{"formula": "BaSr₆Ca₂", "sg": "C2/m, no. 12", "xc": "r2SCAN meta-GGA", "site moments (Ba) [μB]": 0.04}
{"formula": "Ag₄TiSe₄", "sg": "I4̄2m, no. 121", "xc": "HSE06 hybrid DFT", "theoretical least direct gap [eV]": 2.35, "theoretical band gap with spin-orbit coupling [eV]": 1.94}
{"formula": "VTc2Se4", "sg": "P1", "xc": "r2SCAN meta-GGA", "states at the Fermi level per eV per atom of its element (V 3d)": 0.33, "states at the Fermi level per eV per atom of its element (Tc 4d)": 0.047, "states at the Fermi level per eV per atom of its element (Se 4p)": 0.031}
{"formula": "RbLiTcCl₆", "sg": "P3̄1c, no. 163", "xc": "HSE06 hybrid DFT", "theoretical band gap [eV]": 3.31}